isolated Ir(ads) on biaxially strained Cu(111) (ε = −3%, compressive) / r²SCAN+rVV10 / adatom–Cu bond length (shortest) at the lowest-barrier diffusion transition state 2.32 Å / elevation above the unadsorbed surface's outermost atom at the activated state of the easiest hop 1.80 Å / Bader charge at the transition state of the lowest-barrier hop -0.39 e / unsigned Hirshfeld spin moment of the adatom in the transition state for the easiest hop 0.87 μB